Computed values

formula	symmetry	system	functional	remark	surface energy [J/m^2]
Ca<sub>2</sub>TlIn	Fm-3m, cubic	(321) slab	r²SCAN	-	0.7
Cs<sub>2</sub>TlAs<sub>7</sub>	P2<sub>1</sub>2<sub>1</sub>2<sub>1</sub>, orthorhombic	(210) slab	r²SCAN+rVV10	perhaps lowered by a distortion	0.3
CsNaY<sub>3</sub>(O<sub>2</sub>)F<sub>9</sub>	P1, triclinic	(210) slab	r²SCAN+rVV10	perhaps lowered by a distortion	0.6
PtHg4	Im-3m	(321) surface	r²SCAN	-	0.7
CaMg2Bi2	P-3m1	(20-21) surface	r²SCAN	-	0.5
CsW2(NO2)F14	Pa-3	(111) surface	r²SCAN+rVV10	perhaps lowered by a distortion	0.2
Mn<sub>3</sub>Co<sub>4</sub>Ge	I4/mmm, tetragonal	(114) slab	r²SCAN	-	2.2
ScZr<sub>2</sub>Rh<sub>2</sub>PtIn<sub>3</sub>	Amm2, orthorhombic	(010) slab	LDA	-	1.7
Li<sub>7</sub>MgCu<sub>4</sub>Ge<sub>3</sub>Si	P-42m, tetragonal	(110) slab	r²SCAN+rVV10	-	1.1
Mn5SiB2	I4/mcm	(213) surface	r²SCAN	-	2.3
ordered In<sub>0.25</sub>Al<sub>0.75</sub>P	Pmn2<sub>1</sub>, orthorhombic	(120) slab	r²SCAN	-	0.8
TlGa<sub>2</sub>I<sub>3</sub>	P2<sub>1</sub>/m, monoclinic	(10-1) slab	r²SCAN+rVV10	-	0.2